r2SCAN run on A-type lanthanum(III) oxide, aluminum at an interstitial site finished: closest aluminum–oxygen distance, charge state 0 = 1.82 Å, closest aluminum–oxygen distance, charge state -1 = 1.80 Å